{"compound": "Rh", "space_group": "Fm-3m", "system": "free-standing 0.76 nm thick (100) film, slab of 4 atomic layers, ordered Cl adlayer (6.9 atoms/nm²) on the top surface, 300 K, transport along [011]", "method": "DFT-r2SCAN", "remark": "not checked against measurements; for the clean film: magnetic here, unlike the bulk, perhaps spuriously; for the clean film: functionals differ widely on its moments", "ballistic conductance relative to the clean film along the same crystal direction": 0.820}
{"compound": "MoP", "space_group": "P-6m2", "system": "free-standing 0.8 nm thick (0001) film, 5-atomic-layer slab, Mo termination on both surfaces, ordered O overlayer adsorbed on the upper one at a coverage of 5.5 atoms/nm², 300 K, current ∥ [11-20]", "method": "RPBE on rescaled r2SCAN geometries", "remark": "not checked against measurements; for the clean film: functionals differ widely on its moments", "ballistic conductance relative to the clean film along the same crystal direction": 0.608}
{"compound": "NiSi", "space_group": "Pnma", "system": "free-standing 0.84 nm thick (001) film, 12-atomic-layer slab, both surfaces Si-terminated, unrelaxed spacing of 0.59 Å to the subsurface Ni layer, ordered O adlayer (5.9 atoms/nm²) on the top surface, T = 300 K, transport along [010]", "method": "RPBE on rescaled r2SCAN geometries", "remark": "not checked against measurements; for the clean film: a slightly lower magnetic state may exist", "ballistic conductance relative to the clean film along the same crystal direction": 0.806}
{"compound": "Ir", "space_group": "Fm-3m", "system": "free-standing 1.09 nm thick (110) film, slab of 8 atomic layers, ordered F adlayer (9.5 atoms/nm²) on the top surface, 300 K, transport along [1-10]", "method": "PBEsol on rescaled r2SCAN geometries", "remark": "not checked against measurements; functionals differ widely on its moments; for the clean film: a lower magnetic state may have been missed", "ballistic conductance relative to the clean film along the same crystal direction": 0.808}
{"compound": "NiSi2", "space_group": "Fm-3m", "system": "free-standing 0.62 nm thick (111) film, 6-atomic-layer slab, both surfaces Si-terminated, unrelaxed spacing of 0.78 Å to the subsurface Ni layer, ordered F adlayer (8 atoms/nm²) on the top surface, T = 300 K, transport along [1-21]", "method": "PBEsol on rescaled r2SCAN geometries", "remark": "not checked against measurements; for the clean film: a slightly lower magnetic state may exist", "ballistic conductance relative to the clean film along the same crystal direction": 1.07}
{"compound": "MoSi2", "space_group": "I4/mmm", "system": "free-standing 0.78 nm thick (001) film, 6-atomic-layer slab, both surfaces Si-terminated, unrelaxed spacing of 1.29 Å to the subsurface Mo layer, ordered F adlayer (9.7 atoms/nm²) on the top surface, T = 300 K, transport along [010]", "method": "DFT-r2SCAN", "remark": "not checked against measurements; for the clean film: very sensitive to the Fermi level", "ballistic conductance relative to the clean film along the same crystal direction": 1.58}
{"compound": "AlNi", "space_group": "Pm-3m", "system": "free-standing 0.72 nm thick (100) film, 5-atomic-layer slab, Al termination on both surfaces, ordered F overlayer adsorbed on the upper one at a coverage of 6.1 atoms/nm², 300 K, current ∥ [011]", "method": "RPBE on rescaled r2SCAN geometries", "remark": "not checked against measurements; for the clean film: a slightly lower magnetic state may exist", "ballistic conductance relative to the clean film along the same crystal direction": 0.664}
{"compound": "CoSi", "space_group": "P213", "system": "free-standing 0.66 nm thick (100) film, 12 at. layers, each face Co/Si-term. and cut 0.87 Å above next Co/Si layer, ordered O(ads) on top face, 5.2 at./nm², T = 300 K, I ∥ lower-conductance in-plane <100>", "method": "DFT-r2SCAN", "remark": "not checked against measurements; magnetic here, unlike the bulk, perhaps spuriously; for the clean film: functionals differ widely on its moments", "ballistic conductance relative to the clean film along the same crystal direction": 0.558}